Relaxed structures from a DFT study of the aqueous cleavage of the Si-N bond of Si(NH2)2(OH)-NHSiH3 (a cluster model of silicon nitride) by HF with acetic acid; 3 further explicit waters, its parts already together

They can include metastable forms and fragments. Learned potentials proposed many of the starting structures.

The reactants' complex (2 C, 1 F, 20 H, 3 N, 6 O and 2 Si atoms, singlet), relaxed in B3LYP-D4 in a continuum of water:
34
pbc="F F F"
N -3.026 1.786 -0.547
Si -1.398 1.388 -0.326
N -1.44 -0.136 0.68
O -0.462 2.391 0.541
N -0.685 1.051 -1.832
Si 0.969 1.127 -2.358
F 0.651 1.464 2.627
C 3.576 -1.202 0.136
C 2.358 -0.657 0.821
O 1.219 -1.08 0.587
O 2.589 0.318 1.661
O -2.368 -2.215 -1.054
O -1.65 0.502 3.514
O 0.315 -2.733 -1.413
H -3.312 2.395 -1.311
H -3.663 1.865 0.245
H -1.822 0.006 1.635
H -1.962 -0.897 0.198
H -0.002 2.07 1.377
H -1.333 0.676 -2.528
H 1.813 1.524 -1.212
H 1.416 -0.193 -2.871
H 1.141 2.114 -3.456
H 0.73 -2.161 -0.726
H 3.848 -0.502 -0.673
H 4.424 -1.256 0.831
H 3.365 -2.185 -0.302
H -0.47 -0.489 0.809
H -1.427 -2.467 -1.228
H -2.787 -3.019 -0.713
H -0.768 0.897 3.298
H -2.204 1.251 3.777
H 1.727 0.742 2.069
H 0.636 -2.377 -2.256

The products' complex (2 C, 1 F, 20 H, 3 N, 6 O and 2 Si atoms, singlet), relaxed in B3LYP-D4 in a continuum of water:
34
pbc="F F F"
N 1.419 0.646 0.169
Si 1.585 -0.26 1.853
N 1.931 -1.292 3.463
O 1.7 1.116 2.746
N 1.039 -1.474 -1.889
Si 0.463 -0.778 -3.374
F 2.985 -0.904 1.273
C -3.144 1.148 -1.254
C -1.935 0.931 -0.367
O -1.216 1.922 -0.057
O -1.678 -0.261 -0.006
O -2.241 -2.412 -1.557
O 0.182 3.218 1.94
O 0.177 -1.078 1.667
H 1.381 -0.05 -0.608
H 2.207 1.272 -0.018
H 1.196 -1.15 4.163
H 2.818 -1.037 3.909
H 1.904 -2.013 -1.95
H 0.359 -2.013 -1.349
H -0.587 0.216 -3.056
H -0.103 -1.751 -4.349
H 1.619 -0.103 -4.013
H -3.154 -2.689 -1.396
H -3.979 0.506 -0.939
H -2.87 0.854 -2.281
H -3.454 2.201 -1.263
H -0.494 -0.739 1.003
H 1.25 1.934 2.414
H 1.972 -2.3 3.279
H 0.621 3.952 1.482
H 0.551 1.206 0.094
H -0.387 2.796 1.256
H -2.114 -1.614 -0.986

An intermediate (2 C, 1 F, 20 H, 3 N, 6 O and 2 Si atoms, singlet), relaxed in B3LYP-D4 in a continuum of water:
34
pbc="F F F"
N 0.328 -1.583 -2.016
Si 1.182 -0.444 -0.681
N 0.411 -1.549 0.604
O 0.198 0.764 -1.207
N 2.748 -0.845 -1.248
Si 4.268 -0.343 -0.576
F 1.85 0.493 0.602
C -3.859 0.361 -0.65
C -2.792 -0.704 -0.489
O -2.215 -0.787 0.649
O -2.49 -1.433 -1.468
O -0.374 2.925 0.321
O 0.749 0.958 3.161
O -1.799 1.399 2.093
H 0.671 -2.549 -2.042
H 0.467 -1.201 -2.958
H 0.795 -1.389 1.541
H -0.632 -1.351 0.659
H -0.922 2.46 1
H 2.827 -1.438 -2.073
H 4.453 1.13 -0.598
H 4.458 -0.806 0.822
H 5.326 -0.957 -1.418
H 0.513 -2.551 0.409
H -3.352 1.331 -0.788
H -4.477 0.438 0.256
H -4.491 0.17 -1.528
H -0.701 -1.621 -1.864
H 0.11 1.575 -0.646
H 0.373 3.297 0.815
H 1.22 0.848 2.316
H -0.18 1.114 2.885
H -2.06 0.582 1.578
H -2.6 1.711 2.539

An intermediate (2 C, 1 F, 20 H, 3 N, 6 O and 2 Si atoms, singlet), relaxed in B3LYP-D4 in a continuum of water:
34
pbc="F F F"
N 1.603 -2.097 0.048
Si 0.376 -1.079 1.169
N -1.074 -0.208 2.168
O 0.685 0.332 0.259
N 1.594 -0.733 2.402
Si 2.541 0.688 2.523
F -0.101 -2.547 1.886
C -3.106 2.254 -2.078
C -2.157 1.37 -1.298
O -2.161 0.123 -1.589
O -1.4 1.875 -0.43
O -0.154 -0.457 -3.558
O 2.041 0.422 -2.057
O -0.96 -1.546 -0.143
H 2.46 -1.568 -0.136
H 1.887 -2.968 0.506
H 1.731 -1.432 3.129
H 1.206 -2.352 -0.861
H -0.09 0.91 0.034
H -0.825 0.756 2.409
H 3.387 0.572 3.744
H 1.74 1.937 2.662
H 3.461 0.908 1.372
H -1.242 -0.696 3.052
H -3.131 3.275 -1.676
H -2.77 2.288 -3.128
H -4.117 1.821 -2.073
H 0.642 -0.136 -3.075
H -1.606 -2.218 0.124
H -0.889 -0.279 -2.939
H -1.972 -0.164 1.677
H 2.265 1.349 -2.224
H -1.441 -0.821 -0.725
H 1.581 0.421 -1.174

An intermediate (2 C, 1 F, 20 H, 3 N, 6 O and 2 Si atoms, singlet), relaxed in B3LYP-D4 in a continuum of water:
34
pbc="F F F"
N 0.521 0.983 -2.339
Si 1.716 0.553 -0.857
N 2.787 0.264 0.751
O 1.236 -1.082 -0.858
N 0.204 1.029 0.364
Si 0.066 2.71 0.968
F 2.129 2.215 -0.772
C -3.762 -1.384 -0.703
C -2.332 -0.92 -0.9
O -1.403 -1.763 -0.689
O -2.112 0.28 -1.231
O 0.706 -0.807 2.609
O -0.918 -2.83 1.748
O 3.072 0.306 -1.889
H -0.464 0.733 -2.144
H 0.803 0.46 -3.172
H 3.543 -0.393 0.54
H 3.232 1.119 1.098
H -0.68 0.777 -0.12
H 0.241 0.381 1.173
H -0.176 3.617 -0.17
H 1.282 3.056 1.729
H -1.104 2.745 1.879
H 0.393 -0.471 3.462
H -4.483 -0.669 -1.119
H -3.946 -1.484 0.38
H -3.91 -2.377 -1.153
H 3.125 -0.609 -2.194
H 0.274 -1.291 -0.795
H 2.249 -0.146 1.528
H -1.745 -2.932 2.242
H 0.544 1.975 -2.594
H -1.188 -2.492 0.857
H 0.099 -1.554 2.375

An intermediate (2 C, 1 F, 20 H, 3 N, 6 O and 2 Si atoms, singlet), relaxed in B3LYP-D4 in a continuum of water:
34
pbc="F F F"
N 0.321 -1.464 0.548
Si 0.808 -0.645 -0.949
N -0.431 -1.831 -1.923
O -0.174 0.601 -1.441
N 2.147 -1.178 -1.904
Si 3.795 -0.676 -1.76
F 1.861 0.411 -0.042
C -4.173 0.176 1.042
C -2.949 -0.577 0.602
O -2.922 -1.297 -0.397
O -1.9 -0.392 1.376
O -0.136 3.089 -0.277
O 1.733 1.154 2.58
O -0.838 2.128 2.193
H -1.009 -0.868 1.016
H 0.968 -1.337 1.327
H -0.171 -2.822 -1.912
H -1.369 -1.752 -1.497
H -0.031 1.487 -1.032
H 1.973 -1.863 -2.637
H 4.565 -1.422 -2.79
H 3.995 0.776 -2.008
H 4.39 -0.986 -0.434
H -0.524 -1.56 -2.906
H -3.974 1.257 0.952
H -4.38 -0.032 2.102
H -5.039 -0.092 0.425
H 0.128 -2.464 0.473
H -0.407 2.812 0.635
H 0.734 3.502 -0.165
H 2.395 1.839 2.761
H 1.87 0.908 1.641
H -1.322 1.308 1.966
H 0.064 1.811 2.434

An intermediate (2 C, 1 F, 20 H, 3 N, 6 O and 2 Si atoms, singlet), relaxed in B3LYP-D4 in a continuum of water:
34
pbc="F F F"
N 1.438 -1.442 -0.891
Si 0.375 -1.057 0.736
N -0.784 -0.798 2.318
O 0.325 0.626 0.363
N 1.855 -0.874 1.727
Si 2.717 -2.094 2.551
F 0.384 -2.756 1.082
C -3.784 1.998 -2.201
C -2.674 1.223 -1.553
O -3.023 0.044 -1.097
O -1.52 1.652 -1.451
O 0.59 3.401 -2.236
O 2.389 2.07 -0.514
O -1.098 -1.342 -0.234
H 2.265 -0.842 -0.934
H 1.773 -2.409 -0.909
H 2.237 0.067 1.793
H 0.907 -1.293 -1.753
H -0.364 0.911 -0.271
H -0.459 -0.002 2.873
H 3.887 -1.466 3.23
H 3.259 -3.169 1.669
H 1.931 -2.796 3.608
H -0.772 -1.614 2.936
H -3.434 2.989 -2.513
H -4.152 1.438 -3.076
H -4.624 2.095 -1.497
H -0.221 2.89 -2.047
H -1.371 -2.27 -0.24
H 1.272 2.972 -1.673
H -1.761 -0.621 2.074
H 1.667 1.48 -0.155
H -2.209 -0.486 -0.713
H 2.979 1.475 -1.001

An intermediate (2 C, 1 F, 20 H, 3 N, 6 O and 2 Si atoms, singlet), relaxed in B3LYP-D4 in a continuum of water:
34
pbc="F F F"
N 1.501 1.873 0.724
Si -0.207 1.008 0.517
N 0.442 -0.506 1.368
O -0.852 2.128 1.541
N -0.086 1.058 -1.19
Si -1.204 0.446 -2.368
F 3.523 0.401 -0.319
C -3.926 -0.897 0.38
C -2.964 0.166 0.827
O -3.283 1.067 1.613
O -1.765 0.056 0.316
O 0.592 -2.586 -0.539
O 3.26 -0.703 2
O 2.539 -1.316 -1.95
H 2.298 1.362 0.267
H 1.752 1.995 1.711
H 1.42 -0.473 1.724
H -0.158 -0.768 2.159
H -1.807 1.965 1.733
H 0.748 1.484 -1.593
H -0.648 0.828 -3.693
H -2.558 1.04 -2.249
H -1.344 -1.032 -2.344
H 0.417 -1.318 0.702
H -3.54 -1.882 0.687
H -3.985 -0.898 -0.719
H -4.921 -0.734 0.811
H 2.923 -0.621 -1.333
H -0.208 -2.598 -1.087
H 2.16 -0.818 -2.689
H 3.653 -0.112 2.658
H 3.47 -0.288 1.114
H 1.28 -2.144 -1.105
H 1.476 2.817 0.326

An intermediate (2 C, 1 F, 20 H, 3 N, 6 O and 2 Si atoms, singlet), relaxed in B3LYP-D4 in a continuum of water:
34
pbc="F F F"
N -0.73 1.233 -1.216
Si 0.695 1.118 0.099
N 1.867 1.047 1.681
O 0.994 -0.537 -0.279
N 1.971 1.655 -1.015
Si 3.137 0.703 -1.826
F 0.333 2.72 0.558
C -2.206 -0.303 2.85
C -1.046 -0.43 1.897
O -0.49 -1.532 1.702
O -0.681 0.672 1.331
O -1.873 -2.753 -0.545
O -0.004 -1.874 -2.384
O -3.221 -0.338 -0.731
H -1.587 0.704 -0.976
H -1.014 2.203 -1.371
H 2.74 1.548 1.497
H 1.443 1.476 2.508
H 0.6 -1.14 0.389
H 2.08 2.662 -1.115
H 2.576 -0.223 -2.85
H 3.974 -0.139 -0.924
H 4.064 1.625 -2.543
H -3.579 -0.144 0.147
H -3.019 0.27 2.38
H -1.874 0.265 3.734
H -2.567 -1.289 3.166
H -1.215 -2.55 -1.252
H -1.399 -2.539 0.281
H 0.661 -2.503 -2.7
H 2.127 0.09 1.939
H 0.452 -1.344 -1.675
H -0.404 0.876 -2.117
H -2.807 -1.231 -0.641
